At the SCAN level, BaSrZrNbO6 in F-43m shows a density of states within about 0.2 eV of the Fermi level of 0.210 states/eV per atom.
At the DFT (PBE) level, hexagonal BaP2 in P6/mmm shows a density of states within about 0.2 eV of the Fermi level of 0.463 states/eV per atom.